zb-GaN:Li,Si with Li on 4.17% and Si on 8.33% of cation sites, 0 GPa, Ga<sub>42</sub>Si<sub>4</sub>Li<sub>2</sub>N<sub>48</sub> quasirandom supercell, single configuration by r2SCAN+rVV10 → volume per cation 22.22 Å³
(101) surface of α-cristobalite SiO<sub>2</sub> with 4.9 chlorine atoms per square nanometer, etch step (*O)3SiCl + HF(g) + HF(g) → (*O)2SiClF + *OH + HF(g) (HF breaking the Si-O back bond, with a second HF as the proton's relay), lateral cell size: 1.63 nm² by transition-state theory on r2SCAN+rVV10 (remark: this method missed its lab check on barriers; the products lie above the transition state) → base-10 logarithm of the first-order rate constant in s⁻¹ for reaction of the adsorbed reactant at 25 °C -5.4, base-10 logarithm of the first-order rate constant in s⁻¹ for reaction of the adsorbed reactant at 250 °C 1.9, base-10 logarithm of the first-order rate constant in s⁻¹ for reaction of the adsorbed reactant at 600 °C 5.7